{"compound": "monoclinic AlInCu2O4", "space_group": "C2/m, monoclinic", "system": "+1.5% shear strain between [001] and [010]", "method": "PBEsol", "strain-induced change in total energy [meV per atom]": 0.615, "stress in shear [GPa]": 1.116}